Computed values

Compound & Case & Theory & Remark & Result \\
\hline
CH$_2$OH* → CH$_2$* + OH* on Mo(321) & - & harmonic transition-state theory on rev-vdW-DF2 & this method missed its lab check on barriers & log10 of the rate constant of the forward reaction in s⁻¹ at 200 °C 10.5; log10 of the rate constant of the forward reaction in s⁻¹ at 300 °C 10.9; log10 of the rate constant of the forward reaction in s⁻¹ at 400 °C 11.2; log₁₀(k_−1/s⁻¹), reverse step, per site with θ = 1 for each reacting adsorbate, T = 300 °C -5.7 \\
the reaction SiH2Cl2* → SiHCl2* + H* on Co/Si-terminated CoSi(100) precovered with 20.5 Co per nm² & 1.17 nm² cell & harmonic transition-state theory on rev-vdW-DF2 & this method missed its lab check on clean surfaces' barriers; it may split as it lands; the saddle is mainly another motion than the bond's breaking; further bonds break past the saddle & log10 of the rate constant of the forward reaction in s⁻¹ at 200 °C 11.6; log10 of the rate constant of the forward reaction in s⁻¹ at 300 °C 11.7; log10 of the rate constant of the forward reaction in s⁻¹ at 400 °C 11.8 \\
surface reaction SiH$_2$Cl_ads → SiHCl_ads + H_ads on single-crystal Rh(211) & - & harmonic transition-state theory on r²SCAN+rVV10//rev-vdW-DF2 & the same calculation in rev-vdW-DF2 missed its lab check on barriers; a bond is so stretched that an adsorbate may be little more than its pieces; the slab's lower magnetic state isn't used & log10 of the rate constant of the forward reaction in s⁻¹ at 200 °C 12.9; log10 of the rate constant of the forward reaction in s⁻¹ at 300 °C 12.9; log10 of the rate constant of the forward reaction in s⁻¹ at 400 °C 12.9 \\
surface reaction CH$_3$CH$_2$CH$_2$_ads → CH$_3$CHCH$_2$_ads + H_ads on single-crystal Ru(0001) & - & harmonic transition-state theory on rev-vdW-DF2 & this method missed its lab check on barriers & log10 of the rate constant of the forward reaction in s⁻¹ at 200 °C 12.5; log10 of the rate constant of the forward reaction in s⁻¹ at 300 °C 12.6; log10 of the rate constant of the forward reaction in s⁻¹ at 400 °C 12.6; log₁₀(k_−1/s⁻¹), reverse step, per site with θ = 1 for each reacting adsorbate, T = 300 °C 7.3 \\
surface reaction CCH$_2$CH$_2$CCCH$_2$CHC_ads → CCH$_2$CH$_2$CCCHCHC_ads + H_ads on single-crystal Ir(111) & - & harmonic transition-state theory on rev-vdW-DF2 & this method missed its lab check on barriers & log10 of the rate constant of the forward reaction in s⁻¹ at 200 °C 3.6; log10 of the rate constant of the forward reaction in s⁻¹ at 300 °C 5.4; log10 of the rate constant of the forward reaction in s⁻¹ at 400 °C 6.6; log₁₀(k_−1/s⁻¹), reverse step, per site with θ = 1 for each reacting adsorbate, T = 300 °C 4.2 \\
the reaction CHOH* → CH* + OH* on Al-terminated Al3Ta(110) & - & harmonic transition-state theory on optB88-vdW//rev-vdW-DF2 & the same calculation in rev-vdW-DF2 missed its lab check on barriers & log10 of the rate constant of the forward reaction in s⁻¹ at 200 °C 13.0; log10 of the rate constant of the forward reaction in s⁻¹ at 300 °C 13.1; log10 of the rate constant of the forward reaction in s⁻¹ at 400 °C 13.1; log₁₀(k_−1/s⁻¹), reverse step, per site with θ = 1 for each reacting adsorbate, T = 300 °C -4.0 \\
CHCHCHCHCH* → CHCHCH* + C$_2$H$_2$* on Cu(111) & - & harmonic transition-state theory on rev-vdW-DF2 & this method missed its lab check on barriers & log10 of the rate constant of the forward reaction in s⁻¹ at 200 °C -0.9; log10 of the rate constant of the forward reaction in s⁻¹ at 300 °C 1.5; log10 of the rate constant of the forward reaction in s⁻¹ at 400 °C 3.3; log₁₀(k_−1/s⁻¹), reverse step, per site with θ = 1 for each reacting adsorbate, T = 300 °C 7.8 \\
Al–Cl bond cleavage in Al(CH$_3$CH(CH$_2$)CH$_3$)Cl$_2$* yielding Al(CH$_3$CH(CH$_2$)CH$_3$)Cl* and Cl* on the Al/Ir termination of IrAl(110) & - & harmonic transition-state theory on r²SCAN+rVV10//rev-vdW-DF2 & the same calculation in rev-vdW-DF2 missed its lab check on barriers; the saddle has no imaginary mode on a rigid slab & log10 of the rate constant of the forward reaction in s⁻¹ at 200 °C 10.6; log10 of the rate constant of the forward reaction in s⁻¹ at 300 °C 11.0; log10 of the rate constant of the forward reaction in s⁻¹ at 400 °C 11.3; log₁₀(k_−1/s⁻¹), reverse step, per site with θ = 1 for each reacting adsorbate, T = 300 °C 11.4; common logarithm of the reaction probability per molecule striking the surface from the gas at 300 °C 0.0 \\
reaction Ti(CH3CH(CH3)O)3(CH3C(CH3)O)* → Ti(CH3CH(CH3)O)3* + CH3C(CH3)O* on Si-terminated C49-TiSi2(021) (axes a < c < b) & - & harmonic transition-state theory on rev-vdW-DF2 & this method missed its lab check on barriers; the barrier may be too low, as DFT didn't follow the whole path & log10 of the rate constant of the forward reaction in s⁻¹ at 200 °C -2.4; log10 of the rate constant of the forward reaction in s⁻¹ at 300 °C 0.0; log10 of the rate constant of the forward reaction in s⁻¹ at 400 °C 1.8 \\
reaction Mo((CH3)3CN)2(NH)* → Mo((CH3)3CN)2* + NH* on Mo/N-terminated β-Mo2N(001) & - & harmonic transition-state theory on r²SCAN+rVV10//rev-vdW-DF2 & the same calculation in rev-vdW-DF2 missed its lab check on barriers & log10 of the rate constant of the forward reaction in s⁻¹ at 200 °C 0.6; log10 of the rate constant of the forward reaction in s⁻¹ at 300 °C 2.8; log10 of the rate constant of the forward reaction in s⁻¹ at 400 °C 4.4 \\
CCCC(ads) → 2 C2(ads) on Al$_3$Ti(110) with Al termination & - & harmonic transition-state theory on RPBE//rev-vdW-DF2 & - & log10 of the rate constant of the forward reaction in s⁻¹ at 200 °C 4.6; log10 of the rate constant of the forward reaction in s⁻¹ at 300 °C 6.2; log10 of the rate constant of the forward reaction in s⁻¹ at 400 °C 7.3; log₁₀(k_−1/s⁻¹), reverse step, per site with θ = 1 for each reacting adsorbate, T = 300 °C 5.0 \\
surface step Co(CH$_2$CHCH$_2$)* + H* → Co* + CH$_3$CHCH$_2$* on a Co(0001) surface & - & harmonic transition-state theory on RPBE//rev-vdW-DF2 & - & log10 of the forward rate constant in site⁻¹ s⁻¹ at 200 °C and unit coverages 0.2; log10 of the forward rate constant in site⁻¹ s⁻¹ at 300 °C and unit coverages 2.5; log10 of the forward rate constant in site⁻¹ s⁻¹ at 400 °C and unit coverages 4.1; log₁₀(k_−1/s⁻¹), reverse step, per site with θ = 1 for each reacting adsorbate, T = 300 °C 3.2 \\
reaction Hf(N(CH3)2)(NH3)* → Hf(N(CH3)2)(NH2)* + H* on Hf/N-terminated HfN(100) & - & harmonic transition-state theory on rev-vdW-DF2 & this method missed its lab check on barriers; the program warned about an electronic state; the barrier may be too low, as DFT didn't follow the whole path & log10 of the rate constant of the forward reaction in s⁻¹ at 200 °C 11.0; log10 of the rate constant of the forward reaction in s⁻¹ at 300 °C 11.2; log10 of the rate constant of the forward reaction in s⁻¹ at 400 °C 11.3; log₁₀(k_−1/s⁻¹), reverse step, per site with θ = 1 for each reacting adsorbate, T = 300 °C -3.8 \\
CH$_3$CHCHC* → CH$_3$CCHC* + H* on the Ni/Si-terminated NiSi(010) surface (lattice parameters b < a < c) & - & harmonic transition-state theory on RPBE//rev-vdW-DF2 & - & log10 of the rate constant of the forward reaction in s⁻¹ at 200 °C -0.6; log10 of the rate constant of the forward reaction in s⁻¹ at 300 °C 1.8; log10 of the rate constant of the forward reaction in s⁻¹ at 400 °C 3.5; log₁₀(k_−1/s⁻¹), reverse step, per site with θ = 1 for each reacting adsorbate, T = 300 °C 2.6 \\
the reaction TaBr5* + H* → TaBr4* + HBr* on Si-terminated TaSi2(10-12) & - & harmonic transition-state theory on optB88-vdW//rev-vdW-DF2 & the same calculation in rev-vdW-DF2 missed its lab check on barriers; the barrier may be far too high, as the path may not begin at the reactant's lowest pose & log10 of the forward rate constant in site⁻¹ s⁻¹ at 200 °C and unit coverages 1.0; log10 of the forward rate constant in site⁻¹ s⁻¹ at 300 °C and unit coverages 3.2; log10 of the forward rate constant in site⁻¹ s⁻¹ at 400 °C and unit coverages 4.7; log₁₀(k_−1/s⁻¹), reverse step, per site with θ = 1 for each reacting adsorbate, T = 300 °C 7.5 \\
dissociation of adsorbed W(CO) into W* and CO* on W(110) & - & harmonic transition-state theory on optB88-vdW//rev-vdW-DF2 & the same calculation in rev-vdW-DF2 missed its lab check on barriers & log10 of the rate constant of the forward reaction in s⁻¹ at 200 °C 11.8; log10 of the rate constant of the forward reaction in s⁻¹ at 300 °C 12.0; log10 of the rate constant of the forward reaction in s⁻¹ at 400 °C 12.2; log₁₀(k_−1/s⁻¹), reverse step, per site with θ = 1 for each reacting adsorbate, T = 300 °C 12.5 \\
SiCl$_2$CH$_3$* → CH$_3$* + SiCl$_2$* on Ni(111) & - & harmonic transition-state theory on rev-vdW-DF2 & this method missed its lab check on barriers & log10 of the rate constant of the forward reaction in s⁻¹ at 200 °C 4.6; log10 of the rate constant of the forward reaction in s⁻¹ at 300 °C 5.9; log10 of the rate constant of the forward reaction in s⁻¹ at 400 °C 6.9; log₁₀(k_−1/s⁻¹), reverse step, per site with θ = 1 for each reacting adsorbate, T = 300 °C 6.6 \\
the reaction Mo((CH3)3CN)2(N(CH3)2)* → Mo((CH3)3CN)2* + N(CH3)2* on Si-terminated tetragonal MoSi2(112) & - & harmonic transition-state theory on rev-vdW-DF2 & this method missed its lab check on barriers; the barrier may be too low, as DFT didn't follow the whole path & log10 of the rate constant of the forward reaction in s⁻¹ at 200 °C 9.8; log10 of the rate constant of the forward reaction in s⁻¹ at 300 °C 10.5; log10 of the rate constant of the forward reaction in s⁻¹ at 400 °C 10.9; log₁₀(k_−1/s⁻¹), reverse step, per site with θ = 1 for each reacting adsorbate, T = 300 °C 3.0 \\
elementary step CH$_3$N(C)CH$_2$CH$_2$N(CH$_2$)CH$_3$* → CH$_3$N(C)CH$_2$CH$_2$N(CH)CH$_3$* + H* at the Al/Co-terminated (110) surface of CoAl & - & harmonic transition-state theory on optB88-vdW//rev-vdW-DF2 & the same calculation in rev-vdW-DF2 missed its lab check on barriers & log10 of the rate constant of the forward reaction in s⁻¹ at 200 °C 11.3; log10 of the rate constant of the forward reaction in s⁻¹ at 300 °C 11.7; log10 of the rate constant of the forward reaction in s⁻¹ at 400 °C 11.9; log₁₀(k_−1/s⁻¹), reverse step, per site with θ = 1 for each reacting adsorbate, T = 300 °C 7.2 \\
surface reaction CH$_2$CH_ads → C$_2$H$_2$_ads + H_ads on single-crystal Pt(111) & - & harmonic transition-state theory on optB88-vdW//rev-vdW-DF2 & the same calculation in rev-vdW-DF2 missed its lab check on barriers & log10 of the rate constant of the forward reaction in s⁻¹ at 200 °C 4.8; log10 of the rate constant of the forward reaction in s⁻¹ at 300 °C 6.3; log10 of the rate constant of the forward reaction in s⁻¹ at 400 °C 7.3; log₁₀(k_−1/s⁻¹), reverse step, per site with θ = 1 for each reacting adsorbate, T = 300 °C 5.7 \\
the reaction SiHCl2* → SiHCl* + Cl* on Si-terminated HfSi(210) (axes b < c < a) & - & harmonic transition-state theory on optB88-vdW//rev-vdW-DF2 & the same calculation in rev-vdW-DF2 missed its lab check on barriers & log10 of the rate constant of the forward reaction in s⁻¹ at 200 °C 11.9; log10 of the rate constant of the forward reaction in s⁻¹ at 300 °C 12.1; log10 of the rate constant of the forward reaction in s⁻¹ at 400 °C 12.2; log₁₀(k_−1/s⁻¹), reverse step, per site with θ = 1 for each reacting adsorbate, T = 300 °C 8.8 \\
elementary step CH$_2$NH$_2$* → CHNH$_2$* + H* at the Co/Si-terminated (110) surface of CoSi$_2$ & - & harmonic transition-state theory on optB88-vdW//rev-vdW-DF2 & the same calculation in rev-vdW-DF2 missed its lab check on barriers & log10 of the rate constant of the forward reaction in s⁻¹ at 200 °C 1.3; log10 of the rate constant of the forward reaction in s⁻¹ at 300 °C 3.4; log10 of the rate constant of the forward reaction in s⁻¹ at 400 °C 4.8; log₁₀(k_−1/s⁻¹), reverse step, per site with θ = 1 for each reacting adsorbate, T = 300 °C 6.0 \\
the reaction AlBr2I* → AlBr2* + I* on Al-terminated γ-TiAl(110) & - & harmonic transition-state theory on rev-vdW-DF2 & this method missed its lab check on barriers; the saddle is mainly another motion than the bond's breaking & log10 of the rate constant of the forward reaction in s⁻¹ at 200 °C 11.7; log10 of the rate constant of the forward reaction in s⁻¹ at 300 °C 11.8; log10 of the rate constant of the forward reaction in s⁻¹ at 400 °C 11.9; log₁₀(k_−1/s⁻¹), reverse step, per site with θ = 1 for each reacting adsorbate, T = 300 °C 11.3; common logarithm of the reaction probability per molecule striking the surface from the gas at 300 °C 0.0 \\
the reaction Ti(NH3)I* → Ti(NH2)(HI)* on N/Ti-terminated TiN(100) & - & harmonic transition-state theory on r²SCAN+rVV10//rev-vdW-DF2 & the same calculation in rev-vdW-DF2 missed its lab check on barriers; the barrier may be too low, as DFT didn't follow the whole path & log10 of the rate constant of the forward reaction in s⁻¹ at 200 °C -11.5; log10 of the rate constant of the forward reaction in s⁻¹ at 300 °C -7.1; log10 of the rate constant of the forward reaction in s⁻¹ at 400 °C -4.0; decadic logarithm of the backward rate coefficient in s⁻¹ at 300 °C 4.0 \\
reaction SiF* + H* → HF* + Si* on Si-terminated MnP-type RhSi(011) (axes b < a < c) & - & harmonic transition-state theory on RPBE//rev-vdW-DF2 & - & log10 of the forward rate constant in site⁻¹ s⁻¹ at 200 °C and unit coverages -6.3; log10 of the forward rate constant in site⁻¹ s⁻¹ at 300 °C and unit coverages -2.9; log10 of the forward rate constant in site⁻¹ s⁻¹ at 400 °C and unit coverages -0.5; log₁₀(k_−1/s⁻¹), reverse step, per site with θ = 1 for each reacting adsorbate, T = 300 °C 6.7 \\
*CH$_2$CC → *CHCC + *H on NbSi$_2$(10-12) (Si-terminated) & - & harmonic transition-state theory on rev-vdW-DF2 & this method missed its lab check on barriers & log10 of the rate constant of the forward reaction in s⁻¹ at 200 °C 5.5; log10 of the rate constant of the forward reaction in s⁻¹ at 300 °C 6.9; log10 of the rate constant of the forward reaction in s⁻¹ at 400 °C 7.8 \\